Simulation summary

crystal  case  method  remark  result
Si₀.₅Ge₀.₅(100)(2×1) with one Cl per dimer atom  etch step (*Ge)(*Si)SiCl2 + Cl2(g) → (*Ge)SiCl3 + *SiCl (Cl2 breaking the Si-Si back bond; once the site has reacted with 1 Cl2), 1.22 nm² cell  r2SCAN+rVV10  includes the strain of a crowded layer; one random arrangement of the alloy  zero-point correction to the adsorption energy before reaction 0.01 eV; ZPE correction to the reaction energy (separated reactants → product) 0.04 eV
a-Si₃N₄ surface at coverages of 4.3 nm⁻² for NH₂ and 4.3 nm⁻² for NH  etch step (*N)SiF3 + HF(g) → *NH + SiF4(g) (HF breaking the last Si-N back bond, with a neighbouring group of the surface as the proton's relay; once the site has reacted with 2 HF; the site also has a dative bond to *NH2), at the Si that starts bonded to F at 1.61, F at 1.61, F at 1.63, N at 1.73 and N at 2.15 Å, whose 1.73 Å bond breaks, 1.16 nm² cell  r2SCAN+rVV10  one patch of a glass that a learned potential made; one site of one small amorphous model; the surface is metastable, as it has a lower form  ZPE correction to the reactant adsorption energy 0.07 eV
Si(100)-(2×1), with one H on each dimer atom  reaction Si-H* + Zr(NEtMe)4 → Si-Zr(NEtMe)3* + HNEtMe (ligand exchange on a hydrogen-ended surface), 1.18 nm² cell  r2SCAN+rVV10  -  zero-point energy correction to the adsorption energy before reaction 0.00 eV; reaction zero-point energy change ΔZPE (infinitely separated reactants to infinitely separated products) 0.12 eV
alpha-cristobalite SiO₂ (101) surface, single silanol coverage 4.9 /nm²  reaction O-H* + FeCp2 → O-Fe(C5H5)* + CpH (first ligand exchange), 1.63 nm² cell  r2SCAN+rVV10  -  zero-point energy correction to the adsorption energy before reaction 0.01 eV; change in the reaction energy on including ZPE, for separated reactants going to separated products -0.09 eV